DFT results

Q: What does DFT (LDA) give for the (110) surface of K₂MgMnF₆ (potassium magnesium manganese fluoride) (space group C2/m, No. 12) (6.2 Å thick)?
A: The largest spin moment on one atom is 4.838 μB.

Q: What does DFT-PBEsol give for the (100) surface of Li2VAlO4 (space group Pmmn) (4.0 Å film)?
A: The largest spin moment on one atom is 1.389 μB.

Q: What does vdW-DF-C09 give for BaFe₂P₂O₈(100) surface (space group P1̄, No. 2) (8.1 Å thick)?
A: The largest spin moment on one atom is 3.550 μB.

Q: What does DFT-r2SCAN give for intermetallic NiFe(100) surface (space group C2/m, No. 12) (4.1 Å thick) (remark: doubtful: differences from other cells or methods may come from unequal k-meshes, smearings or other settings)?
A: The largest spin moment on one atom is 3.026 μB.

Q: What does DFT-PBE give for N substituting for O (N_O) in stishovite (silicon(IV) oxide) (space group P4₂/mnm, No. 136) (-3.6% (001) epitaxial strain, dopant fraction 1/16) (remark: doubtful)?
A: The largest spin moment on one atom is 0.534 μB.

Q: What does DFT-r2SCAN give for a neutral O interstitial (Oᵢ) in BaSr₂Ti₃O₉ (barium strontium titanium oxide) (space group P4/mmm, No. 123) (periodic cell with 30 atoms) (remark: doubtful: the cell's symmetry or starting geometry may have kept it from a lower structure)?
A: The largest spin moment on one atom is 1.130 μB.

Task: estimate the DFT-PBEsol result for LiLa₂FeO₆ (lithium lanthanum iron oxide) (space group R3̄, No. 148).
Answer: largest spin moment on one atom 2.191 μB

Task: estimate the DFT-r2SCAN result for O3-type sodium ferrite (remark: not the ground state).
Answer: largest spin moment on one atom 3.972 μB
In the lab, NaFeO2 (β, Pna21) shows an ordered moment of 4.2 μB (for Fe, 290 K).